Crystal  Case  Functional  Remark  Result
bare Ru(0001)  reaction C6H9* + H2 → BuCCH + H* at a full inhibitor layer of 1-hexyne (bound by BuCCH → C6H9* + ½ H2; 6.3 per nm²), 1.57 nm² cell, gas at 10 Pa  transition-state theory on rev-vdW-DF2//r2SCAN+rVV10  r2SCAN+rVV10 missed its lab check on layers' densities and losses; a higher saddle may lie on the way; a lower path may exist; the loss may only thin the layer  log10 of the net rate per site in s⁻¹, ignoring competing reactions (150 °C) -13.2; log10 of the net rate per site in s⁻¹, ignoring competing reactions (250 °C) -10.1; log10 of the net rate per site in s⁻¹, ignoring competing reactions (350 °C) -8.0; log10 of the net rate per site in s⁻¹, ignoring competing reactions (450 °C) -6.4
pristine TiN(100)  reaction Ru(tmm)(CO)3 → Ru(tmm)(CO)2* + CO* (Ru(tmm)(CO)3 = tricarbonyl(trimethylenemethane)ruthenium) at a full inhibitor layer of butanoic acid (bound by nPrCOOH → C4H7O2* + ½ H2; 5.6 per nm²), simulation cell cross-section 1.78 nm²  rev-vdW-DF2//r2SCAN+rVV10  not checked against measurements; from a constrained structure, not a true saddle; its electronic state is in doubt  activation barrier (from the adsorbed state) 5.07 eV